Si0.5Ge0.5(100), with OH on each dimer's Si and H on its Ge, on alternate sides of the row, after replacing 2.4 OH per nm² by Cl, periodic surface cell, 1.23 nm² in area | r²SCAN+rVV10 (remark: from a provisional projection; one random arrangement of the alloy) | mean ICOHP of the intact back bonds to Ge, Si before the modification (surface Si bonded to 1 Cl of the added atoms): -5.36 eV | mean ICOHP of the intact back bonds to Ge, Si after the modification (surface Si bonded to 1 Cl of the added atoms): -5.29 eV